Calculated properties

Task: estimate the vdW-DF-cx result for Mg4NiAu2 [R-3m] (remark: doubtful: it includes the strain energy of another functional's geometry).
Answer: ΔEf -0.36 eV/atom

Task: estimate the PBEsol+SOC result for Co_Fe in LiFeAl2O6 [C2/m] (1 of 5 replaced) (remark: not the ground state).
Answer: net magnetic moment of the simulation cell (spin only) 13.99 μB, maximum spin magnetic moment on a single atom 2.350 μB and magnitude of the largest atomic orbital magnetic moment 0.087 μB